{"formula": "orthorhombic ZrGe2Si3N8", "sg": "Imm2", "case": "neutral missing nitrogen atom (VN) (next to 1 Ge, 2 Si and 1 Zr), 28-atom supercell, elemental reference states", "xc": "DFT-PBEsol", "formation energy E_f [eV]": 3.00}